Computed values

crystal, case, functional, remark, 0 K thermochemical threshold energy [eV]
gas-phase DEA reaction PO2I + e⁻ → PO2 + I⁻, -, CCSD(T)//ωB97X-D3(BJ), not checked against measurements, -0.80
gas-phase dissociative ionization e⁻ + AlH3(py) → AlH3⁺ + pyridine + 2 e⁻, py: pyridine, PBE0-D3(BJ)//ωB97X-D3(BJ), not checked against measurements, 11.51
gas-phase dissociative ionization e⁻ + HfCl4(PMe3) → HfCl4 + PMe3⁺ + 2 e⁻, -, PBE0-D3(BJ)//ωB97X-D3(BJ), not checked against measurements, 8.71
dissociative electron attachment to gas-phase HNSi yielding NH⁻ + Si, parent molecule: iminosilylene, ωB97M-V//ωB97X-D3(BJ), not checked against measurements, 6.29
reaction Co(NH2)(g) + e⁻ → Co⁺(g) + NH2(g) + 2e⁻, -, CCSD(T)//ωB97X-D3(BJ), not checked against measurements, 10.36
gas-phase dissociative ionization e⁻ + SnMe3(SiH3) → SnMe2(SiH3)⁺ + CH3 + 2 e⁻, -, B2GP-PLYP-D3(BJ)//ωB97X-D3(BJ), not checked against measurements, 9.22
gas-phase dissociative electron attachment e⁻ + Ta(allyl)Cl4 → TaCl4 + allyl⁻, -, B2GP-PLYP-D3(BJ)//ωB97X-D3(BJ), not checked against measurements, 1.61
gas-phase dissociative electron attachment e⁻ + TaCl2(OMe) → TaCl(OMe) + Cl⁻, -, ωB97M-V//ωB97X-D3(BJ), not checked against measurements; spin-contaminated; a ground state's spin is unsure, 1.11
gas-phase dissociative electron attachment e⁻ + BH2(NHtBu) → BH(NHtBu) + H⁻, -, B2GP-PLYP-D3(BJ)//ωB97X-D3(BJ), not checked against measurements, 3.90
dissociative electron attachment to gas-phase OsO3F yielding OsO3⁻ + F, -, r2SCAN-D4//ωB97X-D3(BJ), not checked against measurements, 0.73
gas-phase dissociative ionization e⁻ + BCl(OiPr) → B(OiPr) + Cl⁺ + 2 e⁻, -, CCSD(T)//ωB97X-D3(BJ), not checked against measurements, 15.95
gas-phase dissociative electron attachment e⁻ + AlMe2(vinyl) → AlMe2⁻ + C2H3, -, CCSD(T)//ωB97X-D3(BJ), not checked against measurements, 2.97